First-principles data

HSE06 hybrid DFT run on V2NbFe in Fm-3m, cubic finished: E_f = 0.34 eV per atom
DFT-LDA run on Ba2AgAs in R-3m, rhombohedral (remark: doubtful: it includes the strain energy of another functional's geometry) finished: E_f = -0.58 eV per atom
MACE-MPA-0 (machine-learned potential) run on EuMoCoP2 in I-4m2, tetragonal finished: E_f = -0.75 eV per atom
DFT-LDA run on BaCaTiSnO6 in F-43m finished: E_f = -2.98 eV per atom
TM run on Y2ScIn2 in Immm, orthorhombic (remark: doubtful: it includes the strain energy of another functional's geometry) finished: E_f = -0.43 eV per atom
RPA@r²SCAN run on NbSi in Cmcm finished: E_f = -0.55 eV per atom
GGA-PBEsol run on YAgGe in P6_3mc, hexagonal finished: E_f = -0.69 eV per atom
HSE06 hybrid DFT run on Sc2Rh3Ge in R-3m, rhombohedral (remark: doubtful: it includes the strain energy of another functional's geometry) finished: E_f = -1.07 eV per atom
rev-vdW-DF2 run on HfTi2Ga in Pmmm finished: E_f = -0.26 eV per atom
PET-OMat-S (machine-learned potential) run on LaSrMgIn in F-43m, cubic finished: E_f = -0.29 eV per atom
DFT-LDA run on HgPb3S4 in P-43m, cubic finished: E_f = -0.34 eV per atom
DFT-LDA run on Ca4N2ClI in P-6m2 (remark: doubtful: it includes the strain energy of another functional's geometry) finished: E_f = -1.72 eV per atom
BEEF-vdW run on V3Si in P4/mmm, tetragonal finished: E_f = -0.32 eV per atom; vs experiment: V3Si (Pm-3n): formation enthalpy -36 kcal/mol, or -0.39 eV/atom (298 K)
RPA@r²SCAN run on Ga2CO in I-42d, tetragonal finished: E_f = -0.77 eV per atom
RPA@r²SCAN run on HfWN2 in P-6m2, hexagonal finished: E_f = -0.72 eV per atom
GGA-PBEsol run on LaZnAl in P4/nmm, tetragonal finished: E_f = -0.36 eV per atom
PET-OMAD-S (machine-learned potential) run on RbTe in Pbam finished: E_f = -0.81 eV per atom
rev-vdW-DF2 run on Ti2GaP in Cmcm, orthorhombic (remark: doubtful: it includes the strain energy of another functional's geometry) finished: E_f = -0.82 eV per atom
GGA-PBEsol run on Mg6PtIn2 in P-62m finished: E_f = -0.32 eV per atom
SevenNet-l3i5 (machine-learned potential) run on CuGeAsSe in R3m, rhombohedral finished: E_f = -0.15 eV per atom
MS-PBEl run on TaVMoP3 in Cm, monoclinic (remark: doubtful: it includes the strain energy of another functional's geometry) finished: E_f = -0.73 eV per atom
RPA@r²SCAN run on KTlTeSe4 in Cm, monoclinic finished: E_f = -0.48 eV per atom
r²SCAN+rVV10 run on LaIn2SbTe6 in Pm finished: E_f = -0.64 eV per atom
HSE06 hybrid DFT run on LaPtSb in P6_3mc, hexagonal finished: E_f = -1.42 eV per atom
r²SCAN+SOC run on Ta3Ru in Immm, orthorhombic finished: E_f = -0.29 eV per atom
GGA-PBEsol run on Mg2Cd2Se3S in P1, triclinic finished: E_f = -0.88 eV per atom
SevenNet-l3i5 (machine-learned potential) run on BeGaB in F-43m, cubic finished: E_f = 0.06 eV per atom
GGA-PBEsol run on CdY2ScC in P4/mmm, tetragonal finished: E_f = -0.43 eV per atom
MACE-MPA-0 (machine-learned potential) run on SrPb4Se5 in Immm, orthorhombic finished: E_f = -0.87 eV per atom
AM05 run on Ir2Si in Fm-3m finished: E_f = -0.48 eV per atom
GGA-PBEsol run on HfTi2NbN4 in Pmm2, orthorhombic finished: E_f = -1.68 eV per atom
optB86b-vdW run on YNiInSi2 in I-4m2, tetragonal finished: E_f = -0.38 eV per atom